First-principles data

Crystal	Symmetry	Case	Method	Remark	Result
CoNiSi$_{4}$	#12	-1.5% biaxial strain in the (010) plane	PET-OMAD-S (machine-learned potential)	-	strain energy per atom 5.894 meV per atom; half-trace of the in-plane stress tensor (compression negative) -5.006 GPa
Rb2ScAgCl6	P4/mmm	+1% uniaxial strain along [110]	SevenNet-l3i5 (machine-learned potential)	-	strain energy per atom 0.213 meV per atom; tension-positive uniaxial stress 0.226 GPa
Mo$_{2}$GaC MAX phase	#194	-1.6% uniaxial strain along [1-100]	PET-OMat-S (machine-learned potential)	-	strain energy per atom 2.303 meV per atom; tension-positive uniaxial stress -3.477 GPa
Cs$_{2}$SnBr$_{2}$I$_{4}$	#44	-0.8% uniaxial strain along [001]	DFT (PBE)	-	strain energy per atom 0.102 meV per atom; tension-positive uniaxial stress -0.081 GPa
W$_{3}$S$_{4}$Se$_{2}$	-	two-dimensional crystal, +2.4% biaxial strain in its plane	Stillinger-Weber (force field)	-	strain energy per atom 15.23 meV per atom; average in-plane stress (tensile positive) 3.299 N/m
Ni3Cu3Sn2	Amm2	+0.75% biaxial strain in the (001) plane	MACE-MPA-0 (machine-learned potential)	-	strain energy per atom 0.898 meV per atom; half-trace of the in-plane stress tensor (compression negative) 1.394 GPa
InAl$_{2}$As$_{3}$	#156	-1% biaxial strain in the (0001) plane	MACE-MPA-0 (machine-learned potential)	-	strain energy per atom 2.203 meV per atom; half-trace of the in-plane stress tensor (compression negative) -1.426 GPa
Zn$_{2}$SSe	#115	+3% biaxial strain in the (100) plane, other dimensions held	Stillinger-Weber (force field)	-	strain energy per atom 22.23 meV per atom; half-trace of the in-plane stress tensor (compression negative) 5.271 GPa
IrSe$_{2}$	#164	+2.4% biaxial strain in the (0001) plane, other dimensions held	SCAN	doubtful: it includes the strain energy of another functional's geometry	strain energy per atom 12.67 meV per atom
Sc$_{2}$InGa$_{2}$N$_{5}$	#166	+0.75% biaxial strain in the (0001) plane	PET-MAD-S 1.6 (machine-learned potential)	-	strain energy per atom 1.904 meV per atom; half-trace of the in-plane stress tensor (compression negative) 3.725 GPa
alpha-quartz GeO2	P3121	+0.75% uniaxial strain along [11-20]	DFT (PBE)	-	strain energy per atom 0.102 meV per atom; tension-positive uniaxial stress 0.374 GPa
ZrNb$_{5}$	#10	+1.5% uniaxial strain along [010], other dimensions held	MACE-MPA-0 (machine-learned potential)	-	strain energy per atom 2.113 meV per atom; tension-positive uniaxial stress 2.332 GPa
Zn$_{2}$NCl	#156	+1% biaxial strain in the (0001) plane	PET-MAD-S 1.6+D3(BJ) (machine-learned potential)	-	strain energy per atom 2.167 meV per atom; half-trace of the in-plane stress tensor (compression negative) 2.106 GPa
Pd$_{8}$In$_{2}$Se	#123	+2.25% shear strain between [100] and [001]	SevenNet-l3i5 (machine-learned potential)	-	strain energy per atom 1.251 meV per atom; shear stress τ 1.063 GPa
L12 MnNi3	Pm-3m	+1% biaxial strain in the (111) plane, other dimensions held	MEAM (force field)	-	strain energy per atom 2.798 meV per atom; half-trace of the in-plane stress tensor (compression negative) 3.862 GPa
HfSn$_{3}$Se$_{6}$S$_{2}$	-	two-dimensional crystal, +1.5% biaxial strain in its plane	PET-MAD-S 1.6+D3(BJ) (machine-learned potential)	-	strain energy per atom 4.677 meV per atom; average in-plane stress (tensile positive) 1.183 N/m
Ru$_{3}$Rh$_{2}$Al$_{5}$	#123	+2% biaxial strain in the (100) plane	vdW-DF-cx	doubtful: it includes the strain energy of another functional's geometry	strain energy per atom 9.281 meV per atom
FeCo$_{2}$Ni	#12	+1.5% uniaxial strain along [010]	EAM (force field)	-	strain energy per atom 1.027 meV per atom; tension-positive uniaxial stress 1.897 GPa
CuAu-ordered GaAlN2	P-4m2	-1% biaxial strain in the (110) plane	DFT (PBE)	-	strain energy per atom 1.926 meV per atom; half-trace of the in-plane stress tensor (compression negative) -2.724 GPa
VTiSi2	Cmmm	+3% uniaxial strain along [001]	MACE-MPA-0 (machine-learned potential)	-	strain energy per atom 5.058 meV per atom; tension-positive uniaxial stress 3.679 GPa
W$_{3}$Mo$_{3}$B$_{2}$P$_{2}$	#38	+1% biaxial strain in the (001) plane	PET-MAD-S 1.6 (machine-learned potential)	-	strain energy per atom 3.063 meV per atom; half-trace of the in-plane stress tensor (compression negative) 3.867 GPa
Sr$_{2}$GaNbO$_{6}$	#123	+3.6% shear strain between [100] and [001]	DFT (PBEsol)	-	strain energy per atom 4.554 meV per atom; shear stress τ 3.272 GPa
calcio-olivine (Ca$_{2}$SiO$_{4}$)	-	-1% biaxial strain in the (100) plane	rigid-ion Morse (force field)	-	strain energy per atom 1.419 meV per atom; half-trace of the in-plane stress tensor (compression negative) -1.652 GPa
PbSnSeTe	#123	+2% uniaxial strain along [110]	DFT (PBEsol)	-	strain energy per atom 4.527 meV per atom; tension-positive uniaxial stress 2.339 GPa
Al3PAsSb	P3m1	-4.5% biaxial strain in the (0001) plane	DFT (PBEsol)	-	strain energy per atom 46.05 meV per atom; half-trace of the in-plane stress tensor (compression negative) -7.142 GPa
Bi$_{6}$Te$_{5}$Se	#156	-1% biaxial strain in the (0001) plane	GFN1-xTB (tight binding)	-	strain energy per atom 1.001 meV per atom; half-trace of the in-plane stress tensor (compression negative) -0.522 GPa
AgCu$_{2}$Al$_{3}$	#42	+0.8% biaxial strain in the (001) plane	PET-OMat-S (machine-learned potential)	-	strain energy per atom 0.809 meV per atom; half-trace of the in-plane stress tensor (compression negative) 1.046 GPa
In$_{2}$GaAs$_{3}$	#186	+1% biaxial strain in the (0001) plane	DFT (PBE)	-	strain energy per atom 1.834 meV per atom; half-trace of the in-plane stress tensor (compression negative) 1.092 GPa
ScNi5	P6/mmm	+1.2% biaxial strain in the (10-10) plane	SevenNet-0 (machine-learned potential)	-	strain energy per atom 3.253 meV per atom; half-trace of the in-plane stress tensor (compression negative) 3.345 GPa
ZrOs$_{2}$	#194	-2.4% biaxial strain in the (0001) plane	PET-MAD-S 1.6 (machine-learned potential)	-	strain energy per atom 29.42 meV per atom; half-trace of the in-plane stress tensor (compression negative) -11.82 GPa
Si9C	Imm2	+6.75% shear strain between [001] and [010]	SevenNet-l3i5 (machine-learned potential)	-	strain energy per atom 15.46 meV per atom; shear stress τ 3.948 GPa
Zn$_{2}$SnSiO$_{6}$	#146	+3.38% shear strain between [0001] and [1-100]	rigid-ion Morse (force field)	-	strain energy per atom 3.124 meV per atom; shear stress τ 3.004 GPa